DFT results

KCuAgI3 (Pmm2) was studied in PBEsol, where its bulk modulus B0 equals 26 GPa.
Within PBE, RuNi (P4/mmm) is found to have a N(E) within ~0.2 eV of EF of 1.427 states/eV per atom and an average electron speed at the Fermi level of 3.587 10⁵ m/s.
TaP (I41md) (+2.25% shear strain between [100] and [001]) was studied in PET-OMAD-S (machine-learned potential), where its lowest Γ-point phonon frequency excluding acoustic modes (imaginary reported as negative) equals 134.1 cm^-1.
Within PBEsol, HgZnSSe (R3m) (-3.6% uniaxial strain along [0001]) is found to have a lowest Γ-point phonon frequency excluding acoustic modes (imaginary reported as negative) of 27.31 cm^-1.
GaBAl4N6 (Cm) was studied in PBEsol, where its mean distance d_avg of the 4 nearest atoms from the B site equals 1.698 Å.
cubic AlP was studied in GFN1-xTB (tight binding), where its arithmetic mean of the Voigt and Reuss shear moduli equals 38.01 GPa, its E_VRH equals 96.73 GPa, its energy relative to wurtzite equals -5.17 meV/atom, its Poisson's ratio (Voigt–Reuss–Hill average) equals 0.272, its Vickers hardness (empirical model) equals 5.740 GPa and its longitudinal wave velocity of the polycrystalline aggregate equals 7.370 km/s. Experimentally, it has a Vickers hardness of 9.4 GPa (zincblende).
CdZn6Se3Te4 (R3m) (+3% biaxial strain in the (0001) plane, other dimensions held) was studied in PBEsol (remark: doubtful: the gap is so narrow that the bands may be crossed or inverted), where its computed Eg^dir equals 0.120 eV.
Within TPSS, Cd3S2Se (Cm) (-2.25% biaxial strain in the (100) plane, other dimensions held) is found to have a computed Eg^dir of 1.181 eV.